Calculated properties

TaN$_2$ (space group Cmcm, #63)
functional: r2SCAN meta-GGA
mass density: 8.35 g/cm^3
decomposition energy ΔE$_d$ (compound minus competing phases): 109 meV atom⁻¹
cohesive energy of the solid: 6.87 eV atom⁻¹

FeAlSb (space group P4mm)
functional: r²SCAN+rVV10
mass density: 6.32 g/cm^3
decomposition energy ΔE$_d$ (compound minus competing phases): 217 meV atom⁻¹
cohesive energy of the solid: 3.80 eV atom⁻¹
D(E$_F$): 0.60 per eV per atom

Ta$_{11}$Au$_2$C$_9$ (space group R$\bar{3}$m, #166)
functional: r2SCAN meta-GGA
mass density: 15.12 g/cm^3
decomposition energy ΔE$_d$ (compound minus competing phases): 36 meV atom⁻¹
cohesive energy of the solid: 8.02 eV atom⁻¹
D(E$_F$): 0.42 per eV per atom

La$_4$BiSbO$_{10}$ (space group P2$_1$, #4), ISPIN = 1
functional: r²SCAN+rVV10
mass density: 7.19 g/cm^3
cohesive energy of the solid: 6.16 eV atom⁻¹

Li7CdMn6S7Br7 (space group P3)
functional: r²SCANh
mass density: 3.21 g/cm^3

GeP (space group Fm$\bar{3}$m, #225)
functional: r²SCAN+rVV10
mass density: 5.09 g/cm^3
decomposition energy ΔE$_d$ (compound minus competing phases): 141 meV atom⁻¹
cohesive energy of the solid: 3.68 eV atom⁻¹
D(E$_F$): 0.26 per eV per atom
measured: GeP (tetragonal high-pressure phase (distorted NaCl), quenched, I4mm): density = 4.9 g/cm³ (X-ray density)

K$_2$NaZrSeBrF$_4$ (space group I4mm, #107)
functional: SCAN
mass density: 3.27 g/cm^3

SnIrS4 (space group Pbcm)
functional: r²SCAN+rVV10
mass density: 5.69 g/cm^3
decomposition energy ΔE$_d$ (compound minus competing phases): 21 meV atom⁻¹
cohesive energy of the solid: 4.40 eV atom⁻¹

BiGaTiS$_5$ (space group P2$_1$/c, #14)
functional: r²SCAN+rVV10
mass density: 4.63 g/cm^3
decomposition energy ΔE$_d$ (compound minus competing phases): 92 meV atom⁻¹
cohesive energy of the solid: 4.11 eV atom⁻¹

Y$_4$BiO$_4$I (space group Cmmm, #65)
functional: r2SCAN meta-GGA
mass density: 6.34 g/cm^3
decomposition energy ΔE$_d$ (compound minus competing phases): 12 meV atom⁻¹
cohesive energy of the solid: 6.19 eV atom⁻¹

Ba$_3$Ni$_2$O$_5$ (space group Cmcm, #63)
functional: r²SCAN+U
mass density: 5.91 g/cm^3
decomposition energy ΔE$_d$ (compound minus competing phases): 54 meV atom⁻¹

Cr$_2$TiO$_6$ (space group P2$_1$, #4)
functional: r²SCAN+U
mass density: 4.66 g/cm^3
decomposition energy ΔE$_d$ (compound minus competing phases): 40 meV atom⁻¹
D(E$_F$): 0.07 per eV per atom

PtP$_2$S$_6$ (space group C2/m, #12)
functional: rev-vdW-DF2
mass density: 3.46 g/cm^3
decomposition energy ΔE$_d$ (compound minus competing phases): 68 meV atom⁻¹

NdO$_5$Ru$_2$ (space group Pnma)
functional: HSE06 hybrid DFT
mass density: 7.72 g/cm^3

Sc$_2$Re (space group I4/mmm, #139)
functional: r2SCAN meta-GGA
mass density: 7.51 g/cm^3
decomposition energy ΔE$_d$ (compound minus competing phases): 142 meV atom⁻¹
cohesive energy of the solid: 5.25 eV atom⁻¹
D(E$_F$): 1.15 per eV per atom

HfSn3O5 (space group P21/c)
functional: r²SCAN+rVV10
mass density: 7.10 g/cm^3
decomposition energy ΔE$_d$ (compound minus competing phases): 54 meV atom⁻¹
cohesive energy of the solid: 5.69 eV atom⁻¹

Ca$_3$Y$_2$Sb$_4$ (space group Pc, #7)
functional: r2SCAN meta-GGA
mass density: 4.82 g/cm^3
decomposition energy ΔE$_d$ (compound minus competing phases): 22 meV atom⁻¹
cohesive energy of the solid: 4.04 eV atom⁻¹

ZnGeF$_4$ (space group P2$_1$/c, #14)
functional: r2SCAN meta-GGA
mass density: 4.24 g/cm^3
decomposition energy ΔE$_d$ (compound minus competing phases): 35 meV atom⁻¹
cohesive energy of the solid: 3.86 eV atom⁻¹

ScMgNi5 (space group P3m1)
functional: r2SCAN meta-GGA
mass density: 6.75 g/cm^3
decomposition energy ΔE$_d$ (compound minus competing phases): 19 meV atom⁻¹
cohesive energy of the solid: 4.45 eV atom⁻¹
D(E$_F$): 0.71 per eV per atom

MgMnCo$_3$Ge (space group P6$_3$mc, #186)
functional: r²SCAN+rVV10
mass density: 6.94 g/cm^3
decomposition energy ΔE$_d$ (compound minus competing phases): 75 meV atom⁻¹
cohesive energy of the solid: 4.20 eV atom⁻¹
D(E$_F$): 0.53 per eV per atom

Ni$_3$Ga$_2$As (space group P$\bar{6}$m2, #187)
functional: r2SCAN meta-GGA
mass density: 7.76 g/cm^3
decomposition energy ΔE$_d$ (compound minus competing phases): 27 meV atom⁻¹
cohesive energy of the solid: 4.10 eV atom⁻¹
D(E$_F$): 0.41 per eV per atom

BeGeW$_2$Te$_6$ (space group P$\bar{1}$, #2)
functional: r²SCAN+rVV10
mass density: 7.45 g/cm^3
decomposition energy ΔE$_d$ (compound minus competing phases): 40 meV atom⁻¹
cohesive energy of the solid: 4.11 eV atom⁻¹
D(E$_F$): 0.07 per eV per atom

SrTi$_2$H$_6$ (space group Cm, #8)
functional: r2SCAN meta-GGA
mass density: 3.45 g/cm^3
decomposition energy ΔE$_d$ (compound minus competing phases): 56 meV atom⁻¹
cohesive energy of the solid: 3.32 eV atom⁻¹
D(E$_F$): 0.22 per eV per atom

Ba$_2$(AsO$_4$)F (space group C2/m, #12)
functional: r2SCAN meta-GGA
mass density: 5.39 g/cm^3
decomposition energy ΔE$_d$ (compound minus competing phases): 16 meV atom⁻¹
cohesive energy of the solid: 5.22 eV atom⁻¹

Zr$_2$FeRh (space group Fm$\bar{3}$m, #225)
functional: r2SCAN meta-GGA
mass density: 8.25 g/cm^3
decomposition energy ΔE$_d$ (compound minus competing phases): 74 meV atom⁻¹
cohesive energy of the solid: 5.81 eV atom⁻¹
D(E$_F$): 0.47 per eV per atom

AgSnF$_5$·H$_2$O (space group Pc, #7)
functional: r2SCAN meta-GGA
mass density: 4.56 g/cm^3
decomposition energy ΔE$_d$ (compound minus competing phases): 6 meV atom⁻¹
cohesive energy of the solid: 3.72 eV atom⁻¹

MoO$_4$P (space group Cmcm)
functional: r²SCAN+U
mass density: 4.46 g/cm^3
decomposition energy ΔE$_d$ (compound minus competing phases): -93 meV atom⁻¹

Ti3Ta3Mn6Ge5Si (space group P-62m)
functional: r2SCAN meta-GGA
mass density: 8.69 g/cm^3
decomposition energy ΔE$_d$ (compound minus competing phases): 13 meV atom⁻¹
cohesive energy of the solid: 5.01 eV atom⁻¹
D(E$_F$): 0.39 per eV per atom

ZrGaGe$_6$ (space group Pmma, #51)
functional: r2SCAN meta-GGA
mass density: 6.02 g/cm^3
cohesive energy of the solid: 4.08 eV atom⁻¹
D(E$_F$): 0.357 per eV per atom

Rh$_2$TeO$_6$ (space group P$\bar{3}$1m, #162)
functional: r²SCAN+rVV10
mass density: 6.72 g/cm^3
decomposition energy ΔE$_d$ (compound minus competing phases): 78 meV atom⁻¹
cohesive energy of the solid: 4.44 eV atom⁻¹

ordered In$_{0.6}$Al$_{0.4}$N (space group Pna2$_1$, #33)
functional: r2SCAN meta-GGA
mass density: 5.88 g/cm^3
cohesive energy of the solid: 4.53 eV atom⁻¹

CuMgAlTe$_3$ (space group P222$_1$, #17)
functional: r²SCAN+rVV10
mass density: 4.75 g/cm^3
decomposition energy ΔE$_d$ (compound minus competing phases): 13 meV atom⁻¹
cohesive energy of the solid: 3.46 eV atom⁻¹